At the r²SCAN level, monoclinic Na<sub>4</sub>BeF<sub>6</sub> (Cc) shows an electron DOS effective mass of 0.63 mₑ, an effective density of states in the conduction band at 300 K of 1.3e+19 cm⁻³, an energy separation between the two lowest conduction bands of 1.34 eV, a m<sub>dh</sub>* of 46 mₑ, an effective density of states at the valence band edge at 300 K of 7.7e+21 cm⁻³ and an energy separation between the two highest valence bands of 0.00 eV.